First-principles data

ZrO2(101) [P42/nmc]/MoS2(0001) [P63/mmc] junction
functional: r²SCAN+rVV10
separation work: 0.355 J m-2
minimum interfacial distance: 2.92 angstrom
interfacial dipole shift: -0.0130 eV

TaGe2(0001) [P6222]/Mg4Ta2O9(0001) [P-3c1] junction
functional: r²SCAN+rVV10
remark: this method failed a lab check: work of separation
separation work: 1.25 J m-2

Cmcm CrB(111) on Pmc21 AlGaN2(010) [wurtzite (10-10)]
functional: r²SCAN+rVV10
remark: this method failed a lab check: work of separation
separation work: 2.29 J m-2

MoS2(0001) [R3m]/BaTiO3(100) [P4mm] junction
functional: r²SCAN+rVV10
separation work: 0.530 J m-2
minimum interfacial distance: 2.83 angstrom
interfacial dipole shift: -0.280 eV

Fm-3m LaSe(100) on P6/mmm NbB2(10-11), fit 2
functional: r²SCAN+rVV10
separation work: 1.99 J m-2
minimum interfacial distance: 2.57 angstrom
contact potential difference Φ(LaSe) − Φ(NbB2): -2.11 eV

Fe(111) [Im-3m]/PdTe2(0001) [P-3m1] junction
functional: r²SCAN+rVV10
separation work: 2.84 J m-2
minimum interfacial distance: 2.63 angstrom
contact potential difference Φ(Fe) − Φ(PdTe2): -1.02 eV

In(101) [I4/mmm]/W(111) [Im-3m] junction
functional: r²SCAN+rVV10
separation work: 3.15 J m-2
minimum interfacial distance: 2.83 angstrom
contact potential difference Φ(In) − Φ(W): -0.307 eV

Ga2O3(0001) [R-3c]/SnTe(111) [Fm-3m] junction
functional: r²SCAN+rVV10
separation work: 0.562 J m-2
minimum interfacial distance: 2.30 angstrom
interfacial dipole shift: -0.130 eV

CaSnO3(01-12) [R-3]/Sr2Ta2O7(010) [Cmcm] junction, coincidence cell 2
functional: r²SCAN+rVV10
separation work: 1.10 J m-2
minimum interfacial distance: 2.21 angstrom
interfacial dipole shift: -0.438 eV

I-42d CuInS2(110) on Fd-3m Ge(110)
functional: r²SCAN+rVV10
separation work: 1.65 J m-2
minimum interfacial distance: 2.35 angstrom
interfacial dipole shift: 0.0496 eV

Ca2SnO4(010) [Pbam]/ScAl3N4(010) [Cm] [wurtzite (11-20)] junction, coincidence cell 2
functional: r²SCAN+rVV10
separation work: 2.10 J m-2
minimum interfacial distance: 1.78 angstrom
interfacial dipole shift: 0.148 eV

SiGe(110) [F-43m]/ScAuSn(110) [F-43m] junction
functional: r²SCAN+rVV10
separation work: 2.08 J m-2
minimum interfacial distance: 2.46 angstrom
interfacial dipole shift: 0.518 eV

CuPd(110)/baddeleyite-type HfO2(−111) interface
functional: r²SCAN+rVV10
remark: this method failed a lab check: a work of adhesion's change between two substrates
ideal work of separation (W_sep): 1.28 J m-2
adhesion energy Wad (capped at twice the metal's surface energy): 1.28 J m-2
equilibrium contact angle: 110 deg

CsAu(110) [Pm-3m]/TiS2(0001) [P-3m1] junction
functional: r²SCAN+rVV10
separation work: 0.468 J m-2
minimum interfacial distance: 3.23 angstrom
interfacial dipole shift: -2.06 eV

NiGe(101) [Pnma]/K2Te(110) [Fm-3m] junction
functional: r²SCAN+rVV10
remark: this method failed a lab check: work of separation
separation work: 0.893 J m-2

Zr(10-10) [P63/mmc]/PtSi(101) [Pnma] junction
functional: r²SCAN+rVV10
separation work: 4.23 J m-2
minimum interfacial distance: 2.63 angstrom
contact potential difference Φ(Zr) − Φ(PtSi): -1.31 eV

LiGa(110) [Fd-3m]/AlTaO4(010) [Pbcn] junction
functional: r²SCAN+rVV10
remark: this method failed a lab check: work of separation
separation work: 1.05 J m-2

P42/nmc HfO2(001) on P63/mmc MoTe2(0001), fit 2
functional: r²SCAN+rVV10
separation work: 0.309 J m-2
minimum interfacial distance: 3.28 angstrom
interfacial dipole shift: 0.151 eV

TiSi(110) [Pnma]/Cu6Sn5(100) [C2/c] junction
functional: r²SCAN+rVV10
separation work: 2.32 J m-2
minimum interfacial distance: 2.32 angstrom
contact potential difference Φ(TiSi) − Φ(Cu6Sn5): -0.231 eV

Pt2Si(112) [I4/mmm]/CdZnTe2(100) [P-4m2] [zincblende (110)] junction
functional: r²SCAN+rVV10
remark: this method failed a lab check: work of separation
separation work: 1.06 J m-2

P63/mmc Be(0001) on Cmc21 Si2N2O(010)
functional: r²SCAN+rVV10
remark: this method failed a lab check: work of separation
separation work: 1.85 J m-2

AlSb(111)B [F-43m]/Al5C3N(0001) [P63/mmc] junction
functional: r²SCAN+rVV10
separation work: 0.934 J m-2
minimum interfacial distance: 2.10 angstrom
interfacial dipole shift: 1.89 eV

AlInAs2(100) [P-4m2] [zincblende (110)]/K3Bi(0001) [P63/mmc] junction
functional: r²SCAN+rVV10
separation work: 0.384 J m-2
minimum interfacial distance: 3.00 angstrom
interfacial dipole shift: 1.87 eV

Al2O3(100) [C2/m]/InP(110) [F-43m] junction
functional: r²SCAN+rVV10
separation work: 0.301 J m-2
minimum interfacial distance: 2.91 angstrom
interfacial dipole shift: 0.255 eV